[rev-vdW-DF2] reaction MoO(PhEt)* → Mo(PhEt)* + O* on Mo(321), PhEt: ethylbenzene: dTS(Mo-O), breaking bond = 3.13 Å, abs(ν_imag) at the TS, rigid slab = 164 cm-1, total net Bader charge of the adsorbed species in the TS geometry = -1.98 e, ZPE difference between transition state and initial state = -0.01 eV